tetragonal Lu₂SbTe (No. 123) by r2SCAN -> bulk elastic modulus 69 GPa
orthorhombic Co₃RhFe₂Ga₂ (No. 69) by MACE-MPA-0 (machine-learned potential) -> bulk elastic modulus 197 GPa
monoclinic ordered ZnSiPSb₀.₅As₀.₅ (No. 5) by PBEsol -> bulk elastic modulus 76 GPa
monoclinic Lu₁₀PN (No. 10) by r2SCAN -> bulk elastic modulus 54 GPa